Simulation summary

formula & space group & system & functional & remark & result \\
\hline
bare W(110) & - & reaction Mo(NtBu)2(NMe2)2 → Mo(NtBu)(NMe2)2* + NtBu* (Mo(NtBu)2(NMe2)2 = bis(tert-butylimido)bis(dimethylamido)molybdenum) at a full inhibitor layer of 3-hexyne (bound by hexyne → C6H9* + ½ H2; 3.4 per nm²), 1.48 nm² cell, gas at 10 Pa & transition-state theory on rev-vdW-DF2//r²SCAN+rVV10 & not checked against measurements; from a constrained structure, not a true saddle; its electronic state is in doubt; with estimated vibrations & log10 k$_{fwd}$ (k$_{fwd}$ in s⁻¹, adsorbed reactant) at 250 °C -63.6 \\
a-InGaZnO (In:Ga:Zn = 1:2:1) & - & O atom (bonded to 2 In and 1 Zn at 1.91 to 2.09 Å), melt-quench model no. 4, without defects & LAK on r²SCAN geometries & such values missed their lab check; a learned potential made the glass & ¹⁷O quadrupole coupling constant (C_Q) 5.31 MHz \\
gaseous RhCp(PMe3) & - & name: (cyclopentadienyl)(trimethylphosphine)rhodium & r²SCAN-D4//ωB97X-D3(BJ) & not checked against measurements & anion vertical electron detachment energy (VEDE) 0.98 eV \\
bare MgO(100) & - & etch step HCl(g) → Cl (on 1 Mg) + H (on 1 O) (HCl splitting its H-Cl bond, starting over Mg and O), 1.41 nm² cell & r²SCAN+rVV10 & not checked against measurements; no saddle was found & forward barrier from the starting geometry of the path 0.00 eV \\
OH-terminated amorphous InGaZnO$_{4}$ (6.9 OH nm⁻²) & - & surface O atom (bonded to H and Ga, and to Ru of the adsorbate; donating an H bond to O; 0.4 Å below the adsorbate-free surface's top heavy atom) beside intact adsorbed RuO4, surface concentration Γ = 0.86 nm⁻² & r²SCAN ΔSCF on r²SCAN+rVV10 geometries & its lab check passed, but had no case like this; one small patch, and a learned potential made the glass; the surface is metastable, as it has a lower form; less sure, as electrons probably drifted into a level that the hole pulls down & BE(O 1s) relative to E$_{vac}$ of the surface prior to adsorption (single-line experimental calibration) 536.14 eV; XPS chemical shift of O 1s from the substrate component 1.60 eV; final-state (screening) contribution to the O 1s binding energy shift from the substrate line 1.06 eV \\
RP Sr$_{3}$Ti$_{2}$O$_{7}$ & - & I4/mmm film, (001) orientation, biaxial strain of -0.5%, a ≤ b along the ideal Ruddlesden-Popper axes & LDA & not checked against measurements & lattice constant a 3.830 Å; b-axis lattice constant 3.830 Å; lattice parameter c 20.096 Å; V per formula unit 147.43 Å3; avg. ∠M–X–M (X = anion linking MX₆ octahedra) 178.5 ° \\
Ni adatom on freestanding monolayer 1T-HfS$_{2}$ & - & - & dielectric-dependent range-separated hybrid r²SCAN & - & maximum stable defect charge q$_{max}$ 2 e; minimum stable defect charge q$_{min}$ -1 e \\
bare (0001) surface of α-Al$_{2}$O$_{3}$ & - & surface Al atom (bonded to 3 O, and to Cl of the adsorbate; 0.4 Å above the adsorbate-free surface's top heavy atom; one of 3 alike) beside intact adsorbed TiCl4, surface concentration Γ = 0.73 nm⁻² & r²SCAN ΔSCF on r²SCAN+rVV10 geometries & its lab check passed, but had no case like this; partly dissociated, with a bond stretched by over 18% & XPS chemical shift of Al 2p3/2 from the substrate component 0.36 eV; initial-state component of the Al 2p3/2 binding energy shift with respect to the substrate line 0.18 eV; final-state (screening) contribution to the Al 2p3/2 binding energy shift from the substrate line 0.18 eV \\
coherently strained Ag on Re(0001) & - & 3 monolayers & r²SCAN+rVV10 & - & work function 4.64 eV; shortest distance between the first layer and substrate Re atoms 2.92 Å; Bader charge q per atom, first atomic layer -0.05 e; unsigned Hirshfeld spin moment per atom in the outermost layer 0.00 μB; d-band center (ε$_{d}$) of the topmost layer relative to E$_{F}$ -4.56 eV \\
(OH + H)/Ge(100)-(2×1) with one pair on every dimer and all pairs oriented alike along the row & - & band of the O-H stretch of OH bonded to Ge (2 modes per cell) at the reacting site before the step O-H* + Hf(NMe2)4 → O-Hf(NMe2)3* + HNMe2, 1.3 nm² surface cell & PBEsol & not checked against measurements & IR intensity per cell from the dynamic dipole normal to the surface 35 km/mol \\
N at the coincidence interface of Ir(111) with Ti(0001) & - & one solute atom per 1.02 nm², matched at 16:13 surface cells, rotated by 13.9°, Ti strained by 2.7% and 2.7% & r2SCAN & not checked against measurements; an idealized interface, with no sites tried inside the Ti; the interface's composition is only metastable; a lower structure may exist; the conductor would break within itself first & surface segregation energy of an interstitial solute from bulk Ir onto the Ir fracture surface (< 0 when bound) -3.08 eV \\
bare anatase TiO2(101) & - & O atom (in MoO2; bonded to Mo) of the adsorbed product of the step MoO2Cl* → MoO2* + Cl* (earlier: MoO2Cl2 dissociates at its bond to Cl), coverage 0.86 per nm² & PBEsol ΔSCF on r²SCAN+rVV10 geometries & its lab check passed, but had no case like this; the product may have lower forms & BE(O 1s) relative to E$_{vac}$ of the surface prior to adsorption (single-line experimental calibration) 536.10 eV; XPS chemical shift of O 1s from the substrate component 0.43 eV \\
the gas-phase dissociative ionization e⁻ + Ta(SiH3)F4 → Ta(SiH3)F3 + F⁺ + 2 e⁻ & - & - & r²SCAN-D4//ωB97X-D3(BJ) & not checked against measurements & thermochemical reaction threshold ΔE(0 K) 23.62 eV \\
pristine Ru(0001) & - & O atom (in ClMoO2; bonded to Mo, and to Ru of the surface; one of 2 alike) of the adsorbed product of the step MoO2Cl2 → MoO2Cl* + Cl*, surface concentration Γ = 0.99 nm⁻² & PBEsol ΔSCF on r²SCAN+rVV10 geometries & not checked against measurements; the product may have lower forms & O 1s binding energy shift relative to O bonded to Mo in gas-phase MoO$_{2}$Cl$_{2}$ (work function of the adsorbate-free surface added) -3.09 eV \\
unimolecular decomposition of MoOF$_{2}$(g) to MoOF(g) and F(g) & - & - & ωB97M-V//ωB97X-D3(BJ) & not checked against measurements & ΔE$_{diss}$(0 K) 5.58 eV \\
gas-phase reaction RuO4 + SiH(OSiH3)3 → RuO2(OSi(OSiH3)3)(OH) & - & second reactant: a molecular model of a hydride; surface modeled: silica & r²SCAN-D4//ωB97X-D3(BJ) & not checked against measurements & activation enthalpy ΔH‡ at 298 K for the singlet pathway from isolated reactants 21.7 kJ/mol \\
tetragonal MoSi$_{2}$(110) surface (Mo/Si-terminated) containing one F-on-Mo point defect 2.3 Å deep & - & F shifts off the site during geometry optimization & BEEF-vdW on rescaled rev-vdW-DF2 geometries & the same calculation in rev-vdW-DF2 missed its lab check on pure metals & substitution energy of F for Mo (F referenced to gas-phase HF minus ½ H$_{2}$, Mo to solid Mo) 4.33 eV; segregation energy ΔE$_{seg}$ referenced to a like site 4.6 Å beneath the surface (negative values favour this site) -0.39 eV \\
Ir & Fm$\bar{3}$m & free-standing (110) nanofilm (thickness 0.27 nm), at 300 K, for charge transport in the [001] direction in a slab of 2 atomic planes & RPBE on rescaled r²SCAN geometries & not checked against measurements & G$_{ball}$/W 4.66 G₀/nm; ballistic conductance per unit cross-sectional area 1.31 ×10¹⁵ S/m²; conductance per unit cross section relative to bulk in the ballistic limit 0.653; σ/σ$_{bulk}$ in the constant relaxation time approximation with τ = τ$_{bulk}$ 0.330 \\
GeH$_{2}$(GeH$_{3}$)-GeH$_{3}$ + F⁻ reaction in water (Ge-Ge cleavage, Ge cluster model) & - & 3 additional explicit water molecules, 1 M etchant, direct pathway without adduct formation & LC-ωPBE-D3(BJ)/SMD//B3LYP-D4 & this method missed its lab check; no saddle was found, so a constrained structure stands in for it & relative Gibbs free energy of TS1 (Ge-F bond making, Ge-Ge bond breaking, 25 °C, separated reactants = 0) 163.0 kJ/mol \\
Si & Fd-3m & ordered alloy with Mg on 1 of 16 Si sites, neutral Si15Mg cell of symmetry F-43m, in tension along [111], other stresses relaxed & HSE06 on r²SCAN geometries & on a coarse k-mesh that may miss the band edges & E$_{g}$ at the highest stress reached in r2SCAN (highest filled to lowest empty state, 0 if the impurity supplies carriers) 0.00 eV \\
baddeleyite-type HfO$_{2}$ & - & O vacancy, single-mode RTA, 300 K, oxygen site of coordination number 4, charge state +2, defects at 1E20/cm3, phonon scattering by carriers ignored & r²SCAN + T-matrix and Boltzmann transport & this method missed its lab check on dopants that give free carriers; the defect's scattering is probably a little low; the host's anharmonic force constants fit less well than usual; a lower structure may have been missed; this charge state may not be the stable one & 50% accumulation frequency of the lattice thermal conductivity 2.1 THz; phonon mean-free-path threshold below which 50% of heat conduction occurs 37 nm \\
Ta$_{3}$N$_{5}$ & Cmcm & Zn interstitial & HSE06 & a further charge may be stable; a lower state may be missing; this method missed its lab check & most positive thermodynamically stable charge state 2 e; lowest stable charge state q 0.00 e \\
B3-type ZnO with Be at 33.3% cation-site occupancy & - & zero pressure, one Zn$_{32}$Be$_{16}$O$_{48}$ SQS & PBEsol & not checked against measurements & total energy relative to the wurtzite structure -1.3 meV per formula unit \\
CH3 adsorbed on Rh(211) & - & - & r²SCAN+rVV10//rev-vdW-DF2 & the same calculation in rev-vdW-DF2 missed its lab check on binding energies; the slab's lower magnetic state isn't used & harmonic free energy of adsorption at 10 Pa and 200 °C -1.20 eV; harmonic free energy of adsorption at 10 Pa and 300 °C -0.97 eV; harmonic free energy of adsorption at 10 Pa and 400 °C -0.73 eV \\